First-principles data

bare Co(0001) surface, ordered monolayer of the amine C8H19N (R-NH2 → RNH2*, R = octyl), 5.44 molecules per nm², 2 per cell
functional: optB88-vdW on rev-vdW-DF2 geometries
remark: not checked against measurements; uncertain by about 0.2 μB
ΔM_spin of the FM slab upon adsorption: -0.2 μB per molecule